NH₂O⁻-induced splitting of SiF₃-OSiH₃ (SiO₂ model cluster) at its Si–O bond under aqueous conditions, 3 further explicit waters, etchant at 1 mol/L, associative path by ωB97M-V/C-PCM//B3LYP-D4 (remark: this method missed its lab check) => Gibbs energy barrier at 25 °C (largest rise from the reactants or any minimum reached first) 61.1 kJ/mol, log10 of the Eyring rate per bond in s⁻¹ (25 °C, 1 mol/L of etchant) 2.1
the aqueous cleavage of the Si-N bond of Si(OH)3-NH2 (a cluster model of silicon nitride) by water, no further explicit waters, etchant at 1 mol/L, associative path by r²SCAN-D4/SMD//B3LYP-D4 (remark: this method missed its lab check; ωB97M-V's Si-N barriers are far below those from measured etch rates) => Gibbs energy barrier at 25 °C (largest rise from the reactants or any minimum reached first) 77.0 kJ/mol, log10 of the Eyring rate per bond in s⁻¹ (25 °C, in pure water) -0.7
aqueous cleavage of the In-O bond of In(OH)2(H2O)-OGa(OH)2(H2O) (a cluster model of an oxide of In, Ga, Zn or Sn, such as IGZO or ITO) by H3PO4, 3 further explicit waters, etchant at 1 mol/L, a path on which the metal first binds the new group by ωB97M-V/SMD//B3LYP-D4 (remark: this method missed its lab check; the metal has fewer neighbors than in many solids, so may react far more easily than its film; the metal may hold too few waters; ωB97M-V's barriers on metals are below measured ones; forms with a further bridge, which can be much lower, were left out) => Gibbs energy barrier at 25 °C (largest rise from the reactants or any minimum reached first) 48.7 kJ/mol, log10 of the Eyring rate per bond in s⁻¹ (25 °C, 1 mol/L of etchant) 4.3
aqueous reaction Si(OH)₃-N(SiH₃)₂ + OH⁻ (Si–N scission, SiN_x cluster model), 3 further explicit waters, etchant at 1 mol/L, an alternative to the lowest path found, associative path by r²SCAN-D4/SMD//B3LYP-D4 (remark: this method missed its lab check; ωB97M-V's Si-N barriers are far below those from measured etch rates) => Gibbs energy barrier at 25 °C (largest rise from the reactants or any minimum reached first) 84.7 kJ/mol
HF-mediated Si–O bond scission in the SiO₂ model cluster Si(OSiH₃)(OH)₂-OSiH₃ in water, 1 further explicit water, etchant at 1 mol/L, an alternative to the lowest path found, associative path by ωB97M-V/SMD//B3LYP-D4 (remark: this method missed its lab check) => Gibbs energy barrier at 25 °C (largest rise from the reactants or any minimum reached first) 82.0 kJ/mol
the aqueous cleavage of the Si-O bond of SiH(SiH3)2-OH (a cluster model of silicon) by F⁻, 3 further explicit waters, etchant at 1 mol/L, associative path by DLPNO-CCSD(T)/CBS//B3LYP-D4 plus ωB97M-V/SMD solvation (remark: this method missed its lab check) => Gibbs energy barrier at 25 °C (largest rise from the reactants or any minimum reached first) 92.8 kJ/mol, log10 of the Eyring rate per bond in s⁻¹ (25 °C, 1 mol/L of etchant) -3.5
the aqueous cleavage of the Si-Si bond of SiH(SiH3)2-SiH3 (a cluster model of silicon) by OH⁻ with N(CH3)4⁺, 3 further explicit waters, etchant at 1 mol/L, its parts already together, associative path by r²SCAN-D4/SMD//B3LYP-D4 (remark: this method missed its lab check) => Gibbs energy barrier at 25 °C (largest rise from the reactants or any minimum reached first) 61.6 kJ/mol, log10 of the Eyring rate per bond in s⁻¹ (25 °C, 1 mol/L of preassociated etchant) 2.0
HBr-mediated Ga–O bond scission in the Ga₂O₃ model cluster Ga(OH)₂(H₂O)-OGa(OH)₂(H₂O) in water, 3 further explicit waters, etchant at 1 mol/L, its parts already together, a path on which the metal first binds the new group by LC-ωPBE-D3(BJ)/SMD//B3LYP-D4 (remark: this method missed its lab check; the metal has fewer neighbors than in many solids, so may react far more easily than its film; the metal may hold too few waters; ωB97M-V's barriers on metals are below measured ones; forms with a further bridge, which can be much lower, were left out) => Gibbs energy barrier at 25 °C (largest rise from the reactants or any minimum reached first) 38.0 kJ/mol, log10 of the Eyring rate per bond in s⁻¹ (25 °C, 1 mol/L of preassociated etchant) 6.1
H₃O⁺-mediated hydrolysis of the P–O bond of PH(O)(OCH₂CH₃)-OCH₂CH₃ in water, 3 further explicit waters, etchant at 1 mol/L, associative path by PBE0-D3(BJ)/SMD//B3LYP-D4 (remark: this method missed its lab check; a lower path may exist; probably too high, as the hydronium must stay beside the bond) => Gibbs energy barrier at 25 °C (largest rise from the reactants or any minimum reached first) 124.1 kJ/mol, log10 of the Eyring rate per bond in s⁻¹ (25 °C, 1 mol/L of etchant) -9.0
HF₂⁻-induced splitting of Si(OH)F₂-OSiH₃ (SiO₂ model cluster) at its Si–O bond under aqueous conditions, 6 further explicit waters, etchant at 1 mol/L, an alternative to the lowest path found, associative path by LC-ωPBE-D3(BJ)/SMD//B3LYP-D4 (remark: this method missed its lab check) => Gibbs energy barrier at 25 °C (largest rise from the reactants or any minimum reached first) 34.6 kJ/mol
aqueous cleavage of the Si-O bond of Si(OH)3-OH by water (helped by H3PO4), 3 further explicit waters, etchant at 1 mol/L, associative path by LC-ωPBE-D3(BJ)/SMD//B3LYP-D4 (remark: this method missed its lab check) => Gibbs energy barrier at 25 °C (largest rise from the reactants or any minimum reached first) 77.4 kJ/mol, log10 of the Eyring rate per bond in s⁻¹ (25 °C, 1 mol/L of etchant) -0.8
aqueous cleavage of the Ti-N bond of Ti(OH)3-NHTi(OH)3 (a cluster model of the oxidised surface of a nitride of Ti) by HF2⁻ with NH4⁺, 3 further explicit waters, etchant at 1 mol/L, its parts already together, a path on which the metal first binds the new group by ωB97M-V/C-PCM//B3LYP-D4 (remark: this method missed its lab check; the metal has fewer neighbors than in many solids, so may react far more easily than its film; the metal may hold too few waters; ωB97M-V's barriers on metals are below measured ones; forms with a further bridge, which can be much lower, were left out) => Gibbs energy barrier at 25 °C (largest rise from the reactants or any minimum reached first) 37.2 kJ/mol, log10 of the Eyring rate per bond in s⁻¹ (25 °C, 1 mol/L of preassociated etchant) 6.3
the aqueous cleavage of the Zr-N bond of Zr(OH)3-NHZr(OH)3 (a cluster model of the oxidised surface of a nitride of Zr) by OH⁻, 3 further explicit waters, etchant at 1 mol/L, hydrolysis by ωB97M-V/SMD//B3LYP-D4 (remark: this method missed its lab check; rough, as its top isn't a saddle; the metal has fewer neighbors than in many solids, so may react far more easily than its film; the metal may hold too few waters; ωB97M-V's barriers on metals are below measured ones; forms with a further bridge, which can be much lower, were left out) => Gibbs energy barrier at 25 °C (largest rise from the reactants or any minimum reached first) 44.8 kJ/mol, log10 of the Eyring rate per bond in s⁻¹ (25 °C, 1 mol/L of etchant) 5.0
aqueous cleavage of the Ge-Si bond of Ge(OSiH3)(SiH3)2-SiH3 (a cluster model of SiGe under its native oxide) by water, 3 further explicit waters, in pure water, direct path with no adduct by ωB97M-V/C-PCM//B3LYP-D4 (remark: this method missed its lab check; ωB97M-V's barriers for Ge and SiGe are far above those from measured etch rates) => Gibbs energy barrier at 25 °C (largest rise from the reactants or any minimum reached first) 171.8 kJ/mol, log10 of the Eyring rate per bond in s⁻¹ (25 °C, in pure water) -17.3
the aqueous cleavage of the Si-O bond of Si(OSiH3)2F-OSiH3 (a cluster model of SiO2) by HCl, 3 further explicit waters, etchant at 1 mol/L, its parts already together, associative path by r²SCAN-D4/SMD//B3LYP-D4 (remark: this method missed its lab check) => Gibbs energy barrier at 25 °C (largest rise from the reactants or any minimum reached first) 100.0 kJ/mol, log10 of the Eyring rate per bond in s⁻¹ (25 °C, 1 mol/L of preassociated etchant) -4.7
Si–N bond-breaking reaction between H₃PO₄ and Si(NH₂)(OH)₂-NH₂ (silicon nitride in the cluster approximation) under aqueous conditions, 3 further explicit waters, etchant at 1 mol/L, an alternative to the lowest path found, associative path by r²SCAN-D4/SMD//B3LYP-D4 (remark: this method missed its lab check; ωB97M-V's Si-N barriers are far below those from measured etch rates) => Gibbs energy barrier at 25 °C (largest rise from the reactants or any minimum reached first) 35.8 kJ/mol